First-principles data

* alpha-Al2O3 (space group R-3c), Ni on Al's site, charge -2, spin 1/2, about C1 symmetry, nucleus: O with 3 Al at 1.77 to 1.87 Å and 1 Ni at 2.00 Å, 2.0 Å from the atom with the most spin: DFT-HSE06 principal ¹⁷O hyperfine value (smallest in size) -3.67 MHz, principal ¹⁷O hyperfine value (middle in size) -4.37 MHz, principal ¹⁷O hyperfine value (largest in size) -10.3 MHz, core-polarization part of the isotropic ¹⁷O hyperfine coupling 0.58 MHz
* beta-Ga2O3, complex of In at the Ga position and an O vacancy defect, charge +1, spin 1/2, on the Ga site with 4 O at a mean 1.84 Å and the O site with 3 Ga at a mean 1.91 Å, about Cs symmetry, nucleus: O with 3 Ga at 1.85 to 1.90 Å, 3.37 Å from the atom with the most spin, mean of 2 alike: DFT-HSE06 (remark: this charge is never the stable one) principal ¹⁷O hyperfine value (smallest in size) -14.2 MHz, principal ¹⁷O hyperfine value (middle in size) -14.3 MHz, principal ¹⁷O hyperfine value (largest in size) -23.3 MHz, core-polarization part of the isotropic ¹⁷O hyperfine coupling 2.02 MHz
* zircon-type HfSiO4, complex of Ti at the Hf position and a Hf vacancy defect, charge -1, spin 1/2, about C1 symmetry, nucleus: O with 1 Si at 1.58 Å and 1 Hf at 2.00 Å, 2.9 Å from the atom with the most spin: DFT-HSE06 (remark: this charge is never the stable one) principal ¹⁷O hyperfine value (smallest in size) 0.36 MHz, principal ¹⁷O hyperfine value (middle in size) 0.46 MHz, principal ¹⁷O hyperfine value (largest in size) -12.4 MHz, core-polarization part of the isotropic ¹⁷O hyperfine coupling 3.29 MHz
* monoclinic ZrO2, complex of N at the O position and Y at the Zr position, charge +3, spin 1/2, on the O site with 3 Zr at a mean 2.09 Å, about C1 symmetry, nucleus: O with 4 Zr at 2.13 to 2.27 Å, 2.56 Å from the atom with the most spin: DFT-HSE06 principal ¹⁷O hyperfine value (smallest in size) -6.00 MHz, principal ¹⁷O hyperfine value (middle in size) -6.06 MHz, principal ¹⁷O hyperfine value (largest in size) -15.7 MHz, core-polarization part of the isotropic ¹⁷O hyperfine coupling 2.28 MHz
* α-quartz SiO2, complex of Ge at the Si position and Hf at the Si position, charge -1, spin 1/2, about C1 symmetry, nucleus: O with 1 Si at 1.59 Å and 1 Ge at 1.83 Å, 1.83 Å from the atom with the most spin: DFT-HSE06 (remark: a lower, rearranged state exists) principal ¹⁷O hyperfine value (smallest in size) -119 MHz, principal ¹⁷O hyperfine value (middle in size) -119 MHz, principal ¹⁷O hyperfine value (largest in size) -179 MHz, core-polarization part of the isotropic ¹⁷O hyperfine coupling 14.7 MHz
* baddeleyite-type HfO2, complex of S at the O position and Sr at the Hf position, charge -1, spin 1/2, on the O site with 3 Hf at a mean 2.08 Å, about C1 symmetry, nucleus: O with 3 Hf at 2.09 to 2.15 Å, 2.56 Å from the atom with the most spin: DFT-HSE06 (remark: this charge is never the stable one) principal ¹⁷O hyperfine value (smallest in size) -3.85 MHz, principal ¹⁷O hyperfine value (middle in size) -4.12 MHz, principal ¹⁷O hyperfine value (largest in size) -22.5 MHz, core-polarization part of the isotropic ¹⁷O hyperfine coupling 4.88 MHz
* hafnium zirconium oxide (HfZrO4) (space group Pc), complex of N at the O position and Si at the Hf position, polar orthorhombic phase, Hf and Zr in alternate (001) planes, charge +2, spin 1/2, on the O site with 2 Hf and 2 Zr at a mean 2.19 Å, about C1 symmetry, nucleus: O with 1 Hf at 2.05 Å and 2 Zr at 2.05 to 2.13 Å, 2.87 Å from the atom with the most spin: DFT-HSE06 principal ¹⁷O hyperfine value (smallest in size) -1.95 MHz, principal ¹⁷O hyperfine value (middle in size) -1.98 MHz, principal ¹⁷O hyperfine value (largest in size) -5.72 MHz, core-polarization part of the isotropic ¹⁷O hyperfine coupling 0.75 MHz
* MgO (space group Fm-3m), Al on Mg's site next to Ti on Mg's site, charge 0, spin 3/2, about C2v symmetry, nucleus: O with 5 Mg at 2.00 to 2.10 Å and 1 Ti at 2.23 Å, 2.23 Å from the atom with the most spin, mean of 2 alike, the higher in isotropic coupling's size of 2 such: DFT-HSE06 principal ¹⁷O hyperfine value (smallest in size) -1.02 MHz, principal ¹⁷O hyperfine value (middle in size) -4.72 MHz, principal ¹⁷O hyperfine value (largest in size) -4.85 MHz, core-polarization part of the isotropic ¹⁷O hyperfine coupling 0.99 MHz